Relaxed structures from a DFT study of N on O's site next to S on O's site in Ga2O3 (C2/m); at a 3-fold site of O

They can include metastable forms, forms that only their symmetry keeps from distorting, and reference structures, such as a clean host or a free molecule. Many lattices were held, and may come from another functional. Learned potentials proposed many of the starting structures, and made any amorphous part.

A supercell with the defect (32 Ga, 1 N, 46 O and 1 S atoms, charge +3), relaxed in r2SCAN:
80
Lattice="-7.5171 -1.5199 5.6388 -6.1283 7.5996 -0.0022 -4.7395 -7.5996 -5.6432" pbc="T T T"
O -8.853 -3.058 -5.297
Ga -6.955 -3.046 -4.578
Ga -6.991 -6.083 -4.491
O -11.166 -1.5 -4.282
O -5.037 -6.111 -4.223
Ga -4.011 -4.584 -3.974
Ga -10.181 -3.04 -3.982
Ga -10.111 -0.012 -3.925
O -7.408 -7.587 -3.358
O -7.355 -4.549 -3.427
O -7.328 -1.544 -3.429
O -9.681 -6.092 -2.243
O -9.677 -3.034 -2.211
O -3.548 -1.5 -2.211
O -9.598 -0.006 -2.176
O -9.662 3.046 -2.199
Ga -6.79 -4.567 -1.699
Ga -12.988 -3.023 -1.669
Ga -6.793 -1.536 -1.695
Ga -6.802 1.555 -1.715
Ga -12.956 0.006 -1.638
O -11.916 -4.499 -1.401
O -11.964 -1.518 -1.405
O -5.862 0.016 -1.352
O -11.949 1.517 -1.388
O -5.802 3.063 -1.427
O -5.818 -3.049 -1.349
Ga -9.927 -7.61 -1.065
Ga -10.018 -4.58 -1.11
Ga -3.911 -3.019 -1.08
Ga -10.082 -1.534 -1.077
Ga -10.074 1.541 -1.085
Ga -3.969 -0.046 -0.986
O -8.154 -4.606 -0.43
O -14.293 -3.082 -0.352
O -8.141 4.628 -0.413
O -8.123 -1.564 -0.317
O -14.268 -0.009 -0.322
O -8.118 1.604 -0.34
O -2.091 -0.017 -0.16
O -10.202 -6.037 0.345
O -10.214 0.049 0.271
O -4.143 1.516 0.312
O -10.16 -2.956 0.398
O -16.346 -1.558 0.35
O -4.123 -1.541 0.365
O -10.173 3.015 0.39
Ga -8.233 0.04 0.699
Ga -8.27 -3.21 0.853
Ga -8.282 3.217 0.872
Ga -14.493 -1.559 1.047
Ga -14.499 1.496 1.05
Ga -8.374 6.116 1.149
O -12.594 -1.572 1.315
O -12.594 1.559 1.337
O -12.545 -4.591 1.36
O -6.469 -3.041 1.413
O -6.499 -0.037 1.441
O -6.478 3.021 1.408
Ga -11.687 -0.006 1.469
Ga -11.557 -3.064 1.649
Ga -5.456 1.5 1.648
Ga -5.434 -1.539 1.69
Ga -11.543 3.04 1.67
O -8.713 -4.53 2.165
O -14.854 -0.015 2.192
O -8.707 4.539 2.193
O -8.755 1.076 2.526
S -9.385 -0.43 2.837
N -10.925 -0.127 3.255
O -11.047 3.015 3.433
O -11.025 6.055 3.434
Ga -14.323 3.081 3.914
O -13.33 4.61 4.179
Ga -8.065 1.553 4.269
O -7.064 0.04 4.44
Ga -8.068 -1.456 4.522
Ga -11.425 1.537 4.621
Ga -11.408 4.542 4.591
O -9.554 1.476 5.341

A supercell with the defect (32 Ga, 1 N, 46 O and 1 S atoms, charge +3), relaxed in HSE06:
80
Lattice="-7.5171 -1.5199 5.6388 -6.1283 7.5996 -0.0022 -4.7395 -7.5996 -5.6432" pbc="T T T"
O -8.85 -3.059 -5.286
Ga -6.947 -3.044 -4.575
Ga -6.987 -6.08 -4.482
O -11.161 -1.497 -4.283
O -5.028 -6.107 -4.216
Ga -4.013 -4.579 -3.976
Ga -10.188 -3.038 -3.988
Ga -10.114 -0.01 -3.927
O -7.325 -4.546 -3.423
O -7.298 -1.543 -3.427
O -7.384 -7.58 -3.347
O -9.713 -6.097 -2.251
O -9.708 -3.038 -2.215
O -3.572 -1.498 -2.211
O -9.625 -0.009 -2.176
O -9.689 3.044 -2.199
Ga -6.78 -4.565 -1.696
Ga -12.979 -3.029 -1.669
Ga -6.78 -1.534 -1.695
Ga -6.792 1.557 -1.714
Ga -12.952 0.005 -1.628
O -11.925 -4.51 -1.397
O -11.972 -1.52 -1.397
O -11.956 1.517 -1.377
O -5.802 3.063 -1.426
O -5.82 -3.047 -1.342
O -5.863 0.019 -1.349
Ga -9.934 -7.613 -1.072
Ga -10.023 -4.587 -1.122
Ga -3.913 -3.015 -1.087
Ga -10.09 -1.539 -1.079
Ga -10.082 1.54 -1.088
Ga -3.968 -0.043 -0.984
O -8.159 -4.602 -0.446
O -14.292 -3.082 -0.364
O -8.116 1.602 -0.351
O -8.143 4.624 -0.433
O -8.119 -1.562 -0.328
O -14.278 -0.008 -0.334
O -2.088 -0.015 -0.155
O -10.206 0.051 0.28
O -4.144 1.518 0.323
O -10.197 -6.033 0.354
O -10.152 -2.948 0.409
O -16.339 -1.563 0.363
O -4.121 -1.535 0.376
O -10.167 3.016 0.403
Ga -8.229 0.041 0.675
Ga -8.267 -3.22 0.84
Ga -8.28 3.234 0.858
Ga -14.487 -1.56 1.048
Ga -14.496 1.49 1.053
Ga -8.374 6.129 1.161
O -12.585 -1.563 1.311
O -12.586 1.553 1.332
O -12.533 -4.584 1.358
O -6.469 -3.044 1.407
O -6.504 -0.037 1.43
O -6.48 3.024 1.398
Ga -11.678 -0.004 1.479
Ga -11.557 -3.056 1.647
Ga -5.469 1.501 1.639
Ga -5.446 -1.541 1.683
Ga -11.547 3.037 1.669
O -8.685 -4.534 2.161
O -14.83 -0.016 2.195
O -8.679 4.548 2.191
O -8.748 1.048 2.545
S -9.383 -0.43 2.842
N -10.919 -0.127 3.26
O -11.073 3.019 3.433
O -11.056 6.057 3.428
Ga -14.313 3.081 3.91
O -13.339 4.611 4.193
Ga -8.065 1.543 4.28
Ga -8.073 -1.461 4.528
O -7.072 0.033 4.464
Ga -11.423 1.541 4.626
Ga -11.409 4.544 4.591
O -9.553 1.48 5.342

A supercell with the defect (32 Ga, 1 N, 46 O and 1 S atoms, charge +3), relaxed in PBEsol:
80
Lattice="-7.5171 -1.5199 5.6388 -6.1283 7.5996 -0.0022 -4.7395 -7.5996 -5.6432" pbc="T T T"
O -8.854 -3.059 -5.298
Ga -6.953 -3.047 -4.575
Ga -6.993 -6.082 -4.483
O -11.164 -1.498 -4.288
O -5.036 -6.11 -4.22
Ga -4.012 -4.582 -3.975
Ga -10.183 -3.038 -3.984
Ga -10.111 -0.01 -3.925
O -7.417 -7.585 -3.351
O -7.362 -4.547 -3.424
O -7.335 -1.544 -3.43
O -9.678 -6.091 -2.245
O -9.676 -3.033 -2.214
O -3.541 -1.496 -2.211
O -9.593 -0.007 -2.176
O -9.657 3.045 -2.201
Ga -6.787 -4.565 -1.7
Ga -12.988 -3.026 -1.671
Ga -6.789 -1.536 -1.7
Ga -6.8 1.557 -1.717
Ga -12.956 0.006 -1.634
O -11.919 -4.502 -1.402
O -11.968 -1.52 -1.409
O -11.952 1.517 -1.387
O -5.804 3.065 -1.427
O -5.818 -3.048 -1.349
O -5.867 0.017 -1.348
Ga -9.927 -7.61 -1.071
Ga -10.02 -4.579 -1.115
Ga -3.91 -3.018 -1.085
Ga -10.085 -1.535 -1.08
Ga -10.077 1.541 -1.09
Ga -3.972 -0.043 -0.988
O -8.154 -4.606 -0.431
O -14.292 -3.083 -0.352
O -8.14 4.631 -0.415
O -8.121 -1.566 -0.321
O -14.269 -0.009 -0.32
O -8.117 1.604 -0.343
O -2.092 -0.015 -0.153
O -10.202 -6.036 0.344
O -16.345 -1.559 0.349
O -10.213 0.047 0.272
O -4.147 1.516 0.314
O -10.159 -2.955 0.397
O -4.124 -1.54 0.364
O -10.172 3.014 0.389
Ga -8.227 0.038 0.693
Ga -8.267 -3.212 0.851
Ga -8.28 3.221 0.868
Ga -14.493 -1.56 1.049
Ga -14.5 1.495 1.055
Ga -8.376 6.12 1.158
O -12.592 -1.571 1.313
O -12.592 1.558 1.336
O -12.542 -4.588 1.361
O -6.465 -3.044 1.413
O -6.5 -0.038 1.447
O -6.479 3.023 1.41
Ga -11.686 -0.006 1.475
Ga -5.461 1.501 1.648
Ga -11.555 -3.062 1.65
Ga -5.436 -1.541 1.69
Ga -11.541 3.037 1.671
O -8.72 -4.529 2.164
O -14.862 -0.015 2.193
O -8.714 4.539 2.192
O -8.758 1.075 2.532
S -9.384 -0.436 2.84
N -10.93 -0.127 3.261
O -11.041 3.014 3.433
O -11.018 6.054 3.432
Ga -14.321 3.082 3.911
O -13.33 4.612 4.171
Ga -8.065 1.549 4.275
O -7.065 0.036 4.443
Ga -8.067 -1.46 4.536
Ga -11.424 1.535 4.618
Ga -11.409 4.541 4.588
O -9.553 1.475 5.347

A supercell with the defect (32 Ga, 1 N, 46 O and 1 S atoms, charge +3), relaxed in RPBE:
80
Lattice="-7.5171 -1.5199 5.6388 -6.1283 7.5996 -0.0022 -4.7395 -7.5996 -5.6432" pbc="T T T"
O -8.869 -3.063 -5.318
Ga -6.968 -3.052 -4.572
Ga -7.005 -6.085 -4.484
O -11.168 -1.501 -4.285
O -5.041 -6.117 -4.226
Ga -4.009 -4.588 -3.971
Ga -10.175 -3.041 -3.98
Ga -10.104 -0.015 -3.914
O -7.458 -7.592 -3.357
O -7.411 -4.55 -3.421
O -7.396 -1.548 -3.424
O -9.62 -6.084 -2.248
O -9.627 -3.027 -2.216
O -3.485 -1.496 -2.218
O -9.546 -0.006 -2.174
O -9.607 3.045 -2.206
Ga -6.798 -4.562 -1.703
Ga -13 -3.02 -1.67
Ga -6.806 -1.539 -1.704
Ga -6.81 1.557 -1.723
Ga -12.962 0.008 -1.646
O -11.908 -4.488 -1.409
O -5.811 -3.047 -1.365
O -11.962 -1.517 -1.425
O -5.87 0.013 -1.358
O -11.945 1.52 -1.408
O -5.805 3.067 -1.441
Ga -9.91 -7.608 -1.08
Ga -10.007 -4.571 -1.115
Ga -3.901 -3.02 -1.087
Ga -10.079 -1.533 -1.08
Ga -10.067 1.542 -1.093
Ga -3.97 -0.047 -1
O -8.143 -4.603 -0.409
O -8.13 4.63 -0.388
O -14.287 -3.086 -0.337
O -8.115 -1.57 -0.301
O -14.254 -0.011 -0.307
O -8.109 1.603 -0.329
O -2.087 -0.019 -0.163
O -10.216 -6.036 0.331
O -16.366 -1.558 0.332
O -10.226 0.043 0.269
O -4.156 1.512 0.3
O -10.17 -2.951 0.395
O -4.135 -1.546 0.352
O -10.183 3.009 0.377
Ga -8.229 0.035 0.711
Ga -8.278 -3.2 0.882
Ga -8.29 3.2 0.897
Ga -14.51 -1.563 1.056
Ga -14.515 1.502 1.065
Ga -8.383 6.106 1.156
O -12.609 -1.582 1.333
O -12.607 1.561 1.35
O -12.555 -4.595 1.377
O -6.469 -3.045 1.426
O -6.482 3.019 1.435
Ga -11.701 -0.01 1.466
O -6.502 -0.041 1.477
Ga -11.554 -3.071 1.657
Ga -5.427 -1.544 1.698
Ga -5.45 1.497 1.655
Ga -11.537 3.036 1.672
O -8.778 -4.522 2.179
O -14.917 -0.015 2.197
O -8.765 4.527 2.202
O -8.781 1.115 2.512
S -9.384 -0.422 2.84
N -10.936 -0.123 3.252
O -10.986 3.006 3.422
O -10.962 6.047 3.429
Ga -14.335 3.086 3.917
O -13.323 4.617 4.127
Ga -8.061 1.561 4.265
O -7.05 0.044 4.393
Ga -8.049 -1.455 4.544
Ga -11.419 1.524 4.596
Ga -11.404 4.533 4.578
O -9.546 1.469 5.346
